Calculated properties

Formula	Symmetry	Theory	Electronic DOS in a window of about ±0.2 eV centered on the Fermi energy [states/eV per atom]	avg. Fermi velocity vF [10⁵ m/s]
Ca2PdIn	P4/mmm	WC	0.488	6.543